According to MACE-MPA-0 (machine-learned potential), a Ni atom occupying a Cr lattice site (site 3 of 4) in TlCr3Se5 (space group P-1) (1 of 12 replaced) has an energy of substitution of 0.90 eV. At the r2SCAN+rVV10 level, an I atom occupying a Te lattice site (next to 3 As) in Sn2As2Te5 (space group P-3m1) (1 of 20 replaced) shows an energy of substitution of 0.03 eV. According to DFT (LDA), Si substituting for Ga in InGeGaTe3 (space group P3m1) (1 in 4) (remark: doubtful: it includes the strain energy of another functional's geometry) has an energy of substitution of 0.65 eV. According to DFT-r2SCAN, P substituting for N in Sr4CaB3N6 (space group Im-3m) (1 in 12) has an energy of substitution of 1.76 eV. According to DFT-HSE06, a Ge atom occupying an In lattice site (site 4 of 4) in CdIn4P4S (space group R3m) (1 of 16 replaced) has an energy of substitution of 1.55 eV. At the r2SCAN+SOC level, Zr substituting for Sc in Sc3Pt3CuGe2 (space group P31m) (1 in 9) (remark: doubtful: it includes the strain energy of another functional's geometry) shows an energy of substitution of 0.28 eV. At the DFT-PBEsol level, a Ge atom occupying a Ga lattice site (next to 1 Au and 2 Ga) in Sc3Au2Ga4 (space group C2/m) (1 of 16 replaced) shows an energy of substitution of 0.09 eV. At the DFT (LDA) level, a Sn atom occupying a Mg lattice site in double perovskite MgLa2GeO6 (1 of 4 replaced) (remark: doubtful: it includes the strain energy of another functional's geometry) shows an energy of substitution of 6.38 eV. According to SG4, an As atom occupying a P lattice site in Zr5Sn3P (space group P63/mcm) (1 of 4 replaced) (remark: doubtful: it includes the strain energy of another functional's geometry) has an energy of substitution of 0.69 eV. At the MACE-MPA-0+D3(BJ) (machine-learned potential) level, an I atom occupying a Se lattice site (site 2 of 3) in Cd2Zn4S3Se3 (space group Pm) (1 of 6 replaced) shows an energy of substitution of 0.63 eV. At the DFT (LDA) level, a W atom occupying a Hf lattice site (13-fold site) in Hf5Te4 (space group I4/m) (1 of 15 replaced) (remark: doubtful: it includes the strain energy of another functional's geometry) shows an energy of substitution of 1.95 eV. At the r2SCAN+rVV10 level, Co substituting for Pd in Ba4PdP2 (space group I-42d) (1 in 4) (remark: doubtful) shows an energy of substitution of 2.77 eV. At the DFT-PBEsol level, a P atom occupying an O lattice site (site 2 of 3) in Ru2O5 (space group C2/c) (1 of 20 replaced) shows an energy of substitution of 0.01 eV. According to PET-MAD-S 1.6 (machine-learned potential), a Ge atom occupying a Ga lattice site in LaRhPdGa2 (space group I-4m2) (1 of 10 replaced) (remark: doubtful: it relaxed to a cell whose proportions differ from the given one's by over 8%) has an energy of substitution of -0.09 eV. According to PET-MAD-S 1.6 (machine-learned potential), Sn substituting for Si (next to 3 Pd, 1 Si and 5 Ti) in Ti2PdSi2 (space group C2/m) (1 in 12) has an energy of substitution of 1.93 eV. At the DFT-PBEsol level, a Cu atom occupying a Si lattice site in TaSi2 (space group P3212) (1 of 18 replaced) shows an energy of substitution of 1.01 eV. At the r2SCAN+SOC level, a Cd atom occupying a Ru lattice site in RuSn2 (space group I4/mcm) (1 of 8 replaced) (remark: doubtful: it includes the strain energy of another functional's geometry) shows an energy of substitution of 0.42 eV. At the PET-OMat-S (machine-learned potential) level, a Ga atom occupying an Al lattice site in L10 MnAl (1 of 16 replaced) shows an energy of substitution of 0.29 eV. At the PET-OMat-S (machine-learned potential) level, a S atom occupying a Se lattice site (site 2 of 6) in Bi3InSe6 (space group P21/m) (1 of 24 replaced) shows an energy of substitution of 0.04 eV. At the r2SCAN+D3(BJ)-ATM level, Ga substituting for Zn in BaZnP2O7 (space group P-1) (1 in 4) (remark: doubtful: it includes the strain energy of another functional's geometry) shows an energy of substitution of 1.66 eV. At the optPBE-vdW level, Hg substituting for Al in SrAl2Se4 (space group Cccm) (1 in 16) (remark: doubtful: it includes the strain energy of another functional's geometry) shows an energy of substitution of 3.51 eV. According to PET-MAD-S 1.6 (machine-learned potential), an As atom occupying a Se lattice site (site 2 of 4) in Ta3RuSe8 (space group Cm) (1 of 16 replaced) (remark: doubtful: it includes the strain energy of another functional's geometry) has an energy of substitution of 1.48 eV. According to OFR2, Ni substituting for Rh in YRhAl4Ge2 (space group R-3m) (1 in 4) (remark: doubtful: it includes the strain energy of another functional's geometry) has an energy of substitution of 0.72 eV. At the DFT-PBEsol level, Si substituting for Ga (site 1 of 3) in In3Ga3P5As (space group Pm) (1 in 6) (remark: doubtful) shows an energy of substitution of 1.15 eV. According to DFT-HSE06, a Ge atom occupying a Sn lattice site in Cs2ZnSnTe4 (space group I-42m) (1 of 4 replaced) (remark: doubtful: it includes the strain energy of another functional's geometry) has an energy of substitution of 0.47 eV. According to DFT-HSE06, Fe substituting for Cu (site 3 of 4) in HfZrCu6 (space group Pmm2) (1 in 24) has an energy of substitution of 1.75 eV. At the DFT-HSE06 level, a Te atom occupying a Zn lattice site in lithium niobate-type ZnGeO3 (1 of 8 replaced) (remark: doubtful: two programs disagree under PBEsol) shows an energy of substitution of 5.91 eV. According to r2SCAN+rVV10, a Cu atom occupying an In lattice site in cubic spinel CdIn2O4 (1 of 8 replaced) has an energy of substitution of 3.60 eV. According to DFT-PBEsol, a Re atom occupying a Nb lattice site in Nb3Ir (space group Pm-3n) (1 of 24 replaced) has an energy of substitution of 0.48 eV. At the DFT-PBEsol level, a W atom occupying a Ta lattice site in MgTiTa (space group P4/nmm) (1 of 8 replaced) shows an energy of substitution of -0.15 eV. According to r2SCAN+SOC, a Cd atom occupying an Ag lattice site in Pt3Ag (space group I4/mmm) (1 of 8 replaced) (remark: doubtful: it includes the strain energy of another functional's geometry) has an energy of substitution of -0.89 eV. At the DFT-PBEsol level, Zr substituting for Hf in SrHfIr2Al (space group I-4m2) (1 in 5) shows an energy of substitution of 0.09 eV.